Computed values

Within HSE06, W2VSi6 [C222] is found to have a DOS near EF (about ±0.2 eV) of 0.211 states/eV per atom.

LaPtSn [P-6m2] (-2.4% (11-20) biaxial strain) was studied in r²SCAN+rVV10, where its DOS near EF (about ±0.2 eV) equals 0.388 states/eV per atom, its avg. Fermi velocity vF equals 5.091 10⁵ m/s and its average in-plane stress (σxx + σyy)/2 (tensile > 0) equals -2.705 GPa.

Within LDA, MoNiCu [I4mm] is found to have a DOS near EF (about ±0.2 eV) of 0.678 states/eV per atom and an avg. Fermi velocity vF of 4.468 10⁵ m/s.

Within AM05+SOC, sudovikovite (platinum(IV) selenide) is found to have a DOS near EF (about ±0.2 eV) of 0.224 states/eV per atom.

Within HISS, TaNiSi [F-43m] (+2% (001) biaxial strain, out-of-plane dimension fixed) is found to have a DOS near EF (about ±0.2 eV) of 0.462 states/eV per atom, an avg. Fermi velocity vF of 5.546 10⁵ m/s, an energy relative to the unstrained structure of 16.45 meV atom⁻¹ and an average in-plane stress (σxx + σyy)/2 (tensile > 0) of 8.662 GPa.

ordered Sn0.5Ge0.5 [R-3m] (-2% (0001) biaxial strain) was studied in HSE06, where its DOS near EF (about ±0.2 eV) equals 0.110 states/eV per atom.

W2Mo2Al3Pt [Cmm2] (constrained to the W2Mo2Ir3Pt lattice) was studied in OFR2, where its DOS near EF (about ±0.2 eV) equals 0.567 states/eV per atom.

AgCu2Zn4 [I4/mmm] (constrained to the MgCu2Zn4 lattice) was studied in PBEsol, where its DOS near EF (about ±0.2 eV) equals 0.229 states/eV per atom.

Within MS-B86bl, Ta2NbWC2 [P3m1] is found to have a DOS near EF (about ±0.2 eV) of 0.314 states/eV per atom.

Cu5SnSi [P4/mmm] was studied in PBEsol, where its DOS near EF (about ±0.2 eV) equals 0.275 states/eV per atom, its GH equals 47.31 GPa, its Young's modulus (Voigt–Reuss–Hill average) equals 127.0 GPa, its elastic stiffness coefficient c11 equals 215.6 GPa, its elastic stiffness coefficient c12 equals 72.50 GPa and its elastic stiffness coefficient c13 equals 108.1 GPa.

Within r2SCAN, YMn2Ge2 [I4/mmm] is found to have a DOS near EF (about ±0.2 eV) of 0.518 states/eV per atom, a spin polarisation near the Fermi level of -42.83 % and a maximum atom-resolved spin moment of 3.787 μ_B. Measurements on it find an ordered moment of 2.95 μB (for Mn).

Within r2SCAN, Ta4Cr [R-3m] is found to have a DOS near EF (about ±0.2 eV) of 1.064 states/eV per atom.

K2AlF6 [P-3m1] was studied in r2SCAN, where its DOS near EF (about ±0.2 eV) equals 1.419 states/eV per atom, its GH equals 15.85 GPa, its Young's modulus (Voigt–Reuss–Hill average) equals 41.59 GPa, its elastic stiffness coefficient c11 equals 64.07 GPa, its elastic stiffness coefficient c12 equals 28.42 GPa and its elastic stiffness coefficient c13 equals 25.42 GPa.

Within PBEsol, SrCoRuGe2 [I-4m2] is found to have a DOS near EF (about ±0.2 eV) of 0.516 states/eV per atom, a GH of 58.10 GPa, a Young's modulus (Voigt–Reuss–Hill average) of 143.8 GPa, an elastic stiffness coefficient c11 of 179.7 GPa, an elastic stiffness coefficient c12 of 69.72 GPa and an elastic stiffness coefficient c13 of 58.33 GPa.

Al5N2P2As [R3m] was studied in PBEsol, where its DOS near EF (about ±0.2 eV) equals 0.077 states/eV per atom.

Ba2Mn2FeCoP4 [C222] (under an applied pressure of 9 GPa) was studied in HSEsol+SOC, where its DOS near EF (about ±0.2 eV) equals 0.366 states/eV per atom.

Si2CGe [P-4m2] was studied in PBEsol, where its DOS near EF (about ±0.2 eV) equals 0.216 states/eV per atom, its avg. Fermi velocity vF equals 5.286 10⁵ m/s, its free-carrier plasma energy averaged over all directions equals 3.486 eV, its in-plane Drude plasma frequency equals 3.829 eV, its bare c-axis plasma frequency ωp,c equals 2.674 eV and its directionally averaged resistivity–mean free path product equals 23.68 10⁻¹⁶ Ω m².

Zn3Al [I4/mmm] was studied in PBEsol, where its DOS near EF (about ±0.2 eV) equals 0.306 states/eV per atom, its avg. Fermi velocity vF equals 14.11 10⁵ m/s, its GH equals 15.69 GPa, its Young's modulus (Voigt–Reuss–Hill average) equals 44.38 GPa, its elastic stiffness coefficient c11 equals 153.8 GPa and its elastic stiffness coefficient c12 equals 55.89 GPa.

Mo4Cu3Pt [Fmm2] (constrained to the Mo4Ir3Pt lattice) was studied in PBEsol, where its DOS near EF (about ±0.2 eV) equals 0.718 states/eV per atom.

Within LDA, TaNbCSe2 [P3m1] is found to have a DOS near EF (about ±0.2 eV) of 0.180 states/eV per atom.

Within OFR2, CaPd2Zn2 [I4/mmm] is found to have a DOS near EF (about ±0.2 eV) of 0.352 states/eV per atom.

Within HISS+SOC, Ti2TaZrN4 [I4/mmm] (constrained to the Ti2TaNbN4 lattice) is found to have a DOS near EF (about ±0.2 eV) of 0.323 states/eV per atom.

SrFeN [P4/nmm] was studied in r2SCAN, where its DOS near EF (about ±0.2 eV) equals 0.252 states/eV per atom, its spin polarisation near the Fermi level equals -17.06 % and its maximum atom-resolved spin moment equals 2.726 μ_B.

Within HSE06, CuIn [P6_3/mmc] (uniaxial [1-100] strain of +3%) is found to have a DOS near EF (about ±0.2 eV) of 0.360 states/eV per atom and an avg. Fermi velocity vF of 12.39 10⁵ m/s.

Within r²SCAN+rVV10, PtCu3Al4 [P4/mmm] is found to have a DOS near EF (about ±0.2 eV) of 0.236 states/eV per atom.

V4RhAu3 [I4/mmm] (constrained to the Ta4RhAu3 lattice) was studied in HSE06 (remark: doubtful: the cells may be in different spin or electronic states, so their differences needn't come from the stated change), where its DOS near EF (about ±0.2 eV) equals 0.357 states/eV per atom.

Within r2SCAN, ZrTa2C3 [Immm] is found to have a DOS near EF (about ±0.2 eV) of 0.276 states/eV per atom.

TiGaSi [Cmcm] (-1.2% (001) biaxial strain) was studied in r²SCAN+SOC, where its DOS near EF (about ±0.2 eV) equals 0.479 states/eV per atom, its energy relative to the unstrained structure equals 3.153 meV atom⁻¹ and its average in-plane stress (σxx + σyy)/2 (tensile > 0) equals -2.944 GPa.

Within PBEsol, BaPdP [P6_3/mmc] is found to have a DOS near EF (about ±0.2 eV) of 0.635 states/eV per atom, a GH of 30.24 GPa, a Young's modulus (Voigt–Reuss–Hill average) of 80.13 GPa, an elastic stiffness coefficient c11 of 133.8 GPa, an elastic stiffness coefficient c12 of 82.24 GPa and an elastic stiffness coefficient c13 of 40.64 GPa.

Within r2SCAN, SrHfAu2Ga2 [P-6m2] is found to have a DOS near EF (about ±0.2 eV) of 0.279 states/eV per atom, a free-carrier plasma energy averaged over all directions of 3.640 eV, an in-plane Drude plasma frequency of 3.967 eV, a bare c-axis plasma frequency ωp,c of 2.877 eV, a directionally averaged resistivity–mean free path product of 25.62 10⁻¹⁶ Ω m² and a product of resistivity and electron mean free path in the ab plane of 24.91 10⁻¹⁶ Ω m².

Within WC, VFe4Pd [F-43m] (constrained to the NbFe4Pd lattice) (remark: doubtful) is found to have a DOS near EF (about ±0.2 eV) of 1.060 states/eV per atom, a spin polarisation near the Fermi level of -19.13 % and a maximum atom-resolved spin moment of 2.134 μ_B.

Within r²SCAN-L, LuAg2In [Fm-3m] (constrained to the ScAg2In lattice) is found to have a DOS near EF (about ±0.2 eV) of 0.327 states/eV per atom and an avg. Fermi velocity vF of 7.675 10⁵ m/s.